{"formula": "Ba3YRh2O9 (barium yttrium rhodium oxide)", "sg": "P-3m1", "xc": "DFT-r2SCAN", "bulk modulus [GPa]": 153}
{"formula": "SrCaCdF6 (strontium calcium cadmium fluoride)", "sg": "P-31c", "xc": "DFT-r2SCAN", "distance to the next valence band [eV]": 0.00}
{"formula": "Zr12In3Sb (zirconium indium antimonide)", "sg": "Pmmm", "xc": "DFT-r2SCAN", "electrons per atom (filled shells, Sb 5s)": 1.5, "band centre from the Fermi level (filled shells, Sb 5s) [eV]": -10.40, "electrons per atom (filled shells, Sb 5p)": 3.6, "band centre from the Fermi level (filled shells, Sb 5p) [eV]": -3.89}
{"formula": "NpCo2Ge2 (neptunium cobalt germanide)", "sg": "I4/mmm", "xc": "DFT-r2SCAN", "calculated band gap [eV]": 0.0}